Calculated properties

formula & space group & case & functional & result \\
\hline
Sc$_{3}$Ni$_{4}$Zn$_{2}$ & C2/m & - & vdW-DF2 & calculated VBM–CBM gap 0.0 eV \\
LuGaSn$_{2}$ & P4/nmm & - & HSE06 & compression modulus 64 GPa \\
Hf$_{3}$MnPd$_{12}$ & P4/mmm & shear strain of +1.5% between the [001] and [110] directions & HSE06 & calculated VBM–CBM gap 0.0 eV \\
TiSe$_{2}$ (titanium(IV) selenide) & P6$_{3}$/mmc & - & r2SCAN+rVV10 & heat of formation -1.2 eV/atom \\